Calculated properties

Calculations on the band of the symmetric C-H stretch of CH2 bonded to two C (2 modes per cell) at the reacting site after the step O-H* + SiMe3(NC4H8) → O-SiMe2(NC4H8)* + CH4 on α-cristobalite SiO2(101) with a single-silanol density of 4.9 nm⁻² (cell area 1.6 nm²) with PBEsol (remark: not checked against measurements; the product may have lower forms; rough, from few k-points) yield a total in-plane IR intensity per cell (both components added) of 38 km/mol.